Calculated properties

DFT (r2SCAN) predicts that ScCuSi3 [P2/m] has a C44 of 79.6 GPa, a C55 of 72.5 GPa, a C66 of 64.1 GPa, a C15 of -18.2 GPa, a C25 of 15.2 GPa and a C35 of -21.2 GPa.
r²SCAN+rVV10 gives ZrSnF6 [P2/c] a Vzz(Zr) of -5.36 ×10²¹ V/m², a η of the EFG at Zr of 0.11, an abs(CQ) for Zr of 22.8 MHz, a highest ν_NQR(Zr) of 6.82 MHz, a Vzz(Sn) of -11.7 ×10²¹ V/m² and a η of the EFG at Sn of 0.27.
r²SCAN+rVV10 predicts that C10H12N4O2SZn [P-1] has a theoretical direct gap Eg^dir of 2.22 eV.
DFT (r2SCAN) predicts that Sc3Zr3RuTe2 [P-62m] has a ΔHf of -0.73 eV atom⁻¹.
DFT (r2SCAN) predicts that MgCuZn [P-4m2] has a free-carrier plasma energy without interband screening of 5.57 eV, a lowest unscreened intraband plasma energy over electric-field directions of 5.38 eV, a lowest-energy plasmon of 11.97 eV, a localized surface plasmon resonance quality factor −ε1/ε2 at 633 nm of 1.1, a solar absorptance at zero transmittance of 24 % and a T_lum (film thickness 10 nm) of 24 %.
hybrid DFT (HSE06) gives LiFe(CO3)(SO4) [P21] a maximum magnitude of the atomic-sphere moment μ(Fe) of 4.06 Bohr magnetons and a maximum magnitude of the atomic-sphere moment μ(O) of 0.10 Bohr magnetons.
r²SCAN+rVV10 predicts that AuInTe [P3m1] has an intraband plasma frequency of 5.96 eV, an RMS Fermi velocity of 9.54 ×10⁵ m/s, a ρ0λ product of 14.9 ×10⁻¹⁶ Ω m², a lowest plasma frequency ωp of 5.92 eV, a Drude plasma energy (maximum over directions) of 6.05 eV and a figure of merit ρλ along the optimal transport axis of 13.8 ×10⁻¹⁶ Ω m².
r²SCAN+U gives Mg31NiO32 [Pm-3m] a bulk modulus B0 of 168 GPa.
hybrid DFT (HSE06) gives NH4PbCl3 [R3] a theoretical bandgap of 3.51 eV.
DFT (r2SCAN) predicts that HfTi2Ga [P4/mmm] has an electronic DOS at the Fermi energy of 0.74 per eV per atom.
DFT (r2SCAN) predicts that InTi4S8 [F-43m] has an In 5s PDOS at EF (states/eV/In atom) of 0.012, an In 5p PDOS at EF (states/eV/In atom) of 0.018, a Ti 3d PDOS at EF (states/eV/Ti atom) of 0.35 and a S 3p PDOS at EF (states/eV/S atom) of 0.025.
DFT (r2SCAN) gives BaAg2SnF8 [P2/m] a shortest Sn–F distance of 1.97 angstrom, a shortest Ag–F distance of 2.38 angstrom and a shortest Ba–F distance of 2.61 angstrom.
r²SCAN+rVV10 predicts that TlTmS2 [R-3m] has a bulk modulus B0 of 55 GPa.
DFT (r2SCAN) predicts that Sc4PdGaAl2 [R-3m] has an average Bader charge of Sc of 1.43 e, an average Bader charge of Pd of -1.84 e, an average Bader charge of Ga of -1.52 e and an average Bader charge of Al of -1.17 e.
DFT (r2SCAN) gives Na2P2S6 [P21/m] an electron effective mass of 2.60 mₑ.
r²SCAN+rVV10 predicts that CsCuNpSe3 [Cmcm] has a ΔHf of -1.39 eV atom⁻¹.